Computed values

We ran RPBE at r2SCAN's lattice on the gallium–carbon complex (Ga_Si–C_O) in α-quartz O2Si (charge -1, C1 symmetry) and found that its d(C–Si) at the defect is 1.781 Å.